Calculated properties

Compound, Symmetry, Case, Method, Remark, Result
(001)-oriented MnP-type FeAs surface, -, thickness t = 8.9 Å, HSEsol, not the ground state, density of states within about 0.2 eV of the Fermi level 0.214 states/eV per atom; spin polarisation near the Fermi level 42.11 %; largest spin moment on one atom 2.873 μB
(100)-oriented La₄HfAs₅ surface, I4, thickness t = 4.7 Å, optB88-vdW, -, density of states within about 0.2 eV of the Fermi level 0.655 states/eV per atom
(100)-oriented MgLaGa₂Al surface, I-4m2, thickness t = 8.6 Å, DFT (PBEsol), -, density of states within about 0.2 eV of the Fermi level 0.577 states/eV per atom
(101)-oriented Mg₂Y₃Sc surface, P4/mmm, thickness t = 13.9 Å, r²SCAN+SOC, -, density of states within about 0.2 eV of the Fermi level 1.428 states/eV per atom